When Mn₄Co₃Ni in I4/mmm, no. 139 is calculated with rVV10, the c13 is 133.7 GPa, the c33 is 281.6 GPa, the c44 is 115.3 GPa, the max. atomic spin moment ms is 3.035 Bohr magnetons, the magnetocrystalline anisotropy K per atom (K > 0 for an easy axis) is 0.003 meV atom⁻¹ and the Ku is 0.036 MJ/m³.

When Ag3TlGa2S6 in I-4 is calculated with DFT-r2SCAN, the c13 is 55.03 GPa, the c33 is 72.90 GPa, the c44 is 21.98 GPa, the polycrystalline Poisson's ratio ν (Hill average) is 0.373, the longitudinal wave speed cL in a polycrystal is 4.056 km s⁻¹ and the vt (polycrystal) is 1.827 km s⁻¹.